DFT results

## Ga-Zn-O in the amorphous phase (Ga:Zn at. ratio 5:1), O atom (bonded to 3 Ga; 3.62 Å from the defect) at an O vacancy holding one H (charge +1; as H on metal; the missing O was bonded to 3 Ga; nearest metals Ga at 1.6 Å, Ga at 1.9 Å, Ga at 3.0 Å, Ga at 3.2 Å and Ga at 3.6 Å)
DFT-r2SCAN results
remark: not checked against measurements; a learned potential made the glass; includes a lasting rearrangement of the glass; without the cell's charged background, about 0.2 eV higher per unit of positive charge; with the core hole its sign may differ
O 1s BE shift (initial state only) vs. mean O BE of the defect-free film: 0.27 eV
O 1s BE shift (initial state only, same atom, defective minus pristine): 0.04 eV

## amorphous In-Ga-Zn oxide (In:Ga:Zn = 1:4:1), O atom (bonded to 1 In, 1 Ga and 1 Zn; 2.84 Å from the defect) at an O vacancy holding one H (charge +1; as H on metal; the missing O was bonded to 3 Ga and 1 Zn; nearest metals Ga at 1.8 Å, Ga at 2.0 Å, Ga at 2.4 Å, Zn at 2.6 Å and Ga at 3.6 Å)
DFT-r2SCAN results
remark: not checked against measurements; a learned potential made the glass; without the cell's charged background, about 0.2 eV higher per unit of positive charge; with the core hole its sign may differ
O 1s BE shift (initial state only) vs. mean O BE of the defect-free film: 0.09 eV
O 1s BE shift (initial state only, same atom, defective minus pristine): 0.03 eV

## In-Zn-O in the amorphous phase (In:Zn at. ratio 5:1), O atom (bonded to 2 In and 1 Zn; to 3 In and 1 Zn without the defect; 3.96 Å from the defect) at an O vacancy (charge +2; the missing O was bonded to 2 In and 1 Zn; nearest metals Zn at 2.3 Å, In at 2.5 Å, In at 2.9 Å, Zn at 3.2 Å and In at 3.2 Å)
DFT-r2SCAN results
remark: not checked against measurements; a learned potential made the glass; without the cell's charged background, about 0.2 eV higher per unit of positive charge; with the core hole its sign may differ
O 1s BE shift (initial state only) vs. mean O BE of the defect-free film: -0.43 eV
O 1s BE shift (initial state only, same atom, defective minus pristine): -0.27 eV